Calculated properties

r²SCAN gives ThSi2-type plutonium disilicide (remark: not the ground state; doubtful: the cell isn't fully relaxed) a density of states within about 0.2 eV of the Fermi level of 1.651 states/eV per atom, a spin polarisation near the Fermi level of 69.71 % and a largest spin moment on one atom of 5.198 μB.
optB88-vdW gives Zn6Sn intermetallic (#166) (remark: doubtful: it includes the strain energy of another functional's geometry) a formation energy of 0.1 eV per atom.
HSE06 predicts that Ta2Sn (I4/mmm) has a calculated band gap of 0.0 eV.
HSE06 gives TiRuP2O8 (#38) a density of states within about 0.4 eV of the Fermi level of 0.093 states/eV per atom.
GGA-PBEsol predicts that the calcium lanthanum platinum silicide CaLa3Pt2Si2 (#8) has a volume of 25 Å³ per atom.
LDA gives VIr4Pd3 (I4/mmm) (on the lattice of VIr4Ni3) a density of states within about 0.2 eV of the Fermi level of 0.780 states/eV per atom.
GGA-PBEsol gives TiNi2Au (P4/mmm) a density of states within about 0.2 eV of the Fermi level of 1.481 states/eV per atom, a mean Fermi velocity of 1.567 10⁵ m/s, a shear modulus (Hill average) of 63.15 GPa, a Young's modulus (Hill average) of 171.4 GPa, an elastic constant C11 of 295.1 GPa and an elastic constant C12 of 123.0 GPa.
SOGGA predicts that the tantalum nickel boride TaNi2B4 (#71) (at a pressure of 3 GPa) has a volume of 8 Å³ per atom.
r²SCAN predicts that ordered Sr0.5Ca0.5NbO3 (#121) has a volume of 13 Å³ per atom.
r²SCAN predicts that the rubidium calcium lead bromide Rb2CaPbBr6 (#225) has a calculated smallest direct gap of 4.233 eV.
SevenNet-l3i5 (machine-learned potential) predicts that the ruthenium germanide RuGe (#12) has a volume of 16 Å³ per atom.
SG4 gives Y3B (R-3m) (on the lattice of Y3C) a density of states within about 0.2 eV of the Fermi level of 1.610 states/eV per atom and a mean Fermi velocity of 2.067 10⁵ m/s.